Computed values

| Crystal | Case | Method | Remark | E_seg,min (from a bulk Al substitutional site, negative if bound) [eV] |
|---|---|---|---|---|
| Mg at the Σ3 (112)[1-10] symmetric tilt grain boundary in fcc Al | one solute atom per 0.78 nm² | RPBE | the same calculation in r2SCAN missed its lab check | -0.21 |